Simulation summary

1. elementary step CH<sub>3</sub>CH<sub>2</sub>OH* → CH<sub>2</sub>CH<sub>2</sub>OH* + H* on CH<sub>2</sub>CHCHCH<sub>2</sub>-covered Mo(110) with 1.8 preadsorbed CH<sub>2</sub>CHCHCH<sub>2</sub> per nm², 1.12 nm² cell: optB88-vdW//rev-vdW-DF2 (remark: the same calculation in rev-vdW-DF2 missed its lab check on clean surfaces' barriers; the layer has a lower arrangement that the search missed; any barrier to entering the layer is left out) E<sub>TS</sub> − E(gas-phase reactant) -0.03 eV